First-principles data

NiAl in Pm-3m, I_i, preferred site: substitutional I_Al with an Al_Ni antisite and an off-lattice Ni, nearest neighbours of I: 9 Ni, 6 Al
functional: DFT-r2SCAN
Bader charge of I: -0.28 e
Bader volume of I: 19.6 Å³

hydroxylated (-111) surface of monoclinic HfO2 with 2.3 terminal and 2.3 bridging OH groups per nm², I atom (bonded to Ti) of intact adsorbed TiI4, surface coverage 0.76 nm⁻²
functional: r²SCAN on r²SCAN+rVV10 geometries
remark: a bond of the surface opens
Bader charge of I (ground state): -0.51 e
Bader charge of I (with the core hole, counting its charge): 0.10 e
adsorbate's gain of Bader electrons with the core hole (which overstates the charge transfer): 0.22

clean c-TaN(100) with a distorted structure, I atom (bonded to 2 Ta of the surface) of reacted HI (split into I (on Ta) and H (on Ta)), surface coverage 0.65 nm⁻²
functional: r²SCAN on r²SCAN+rVV10 geometries
remark: the thin slab distorts; the surface is metastable, as it has a lower form; other products may be lower
Bader charge of I (ground state): -0.55 e
Bader charge of I (with the core hole, counting its charge): 0.00 e
adsorbate's gain of Bader electrons with the core hole (which overstates the charge transfer): 0.45